Computed values

second intermediate species formed as HF splits the titanium–oxygen bond of Ti(OH)2F-OTi(OH)3 (a cluster mimicking TiO2) in aqueous solution, 3 further explicit waters, etchant at 1 mol/L, a path on which the metal first binds the new group; at this point: with the bond whole and a new group other than water on the metal | ωB97M-V/SMD//B3LYP-D4 | Ti(central)–O(leaving) Wiberg index: 0.40 | net atomic charge of the titanium centre from intrinsic atomic orbitals: 1.52 e | leaving-oxygen IAO charge: -0.78 e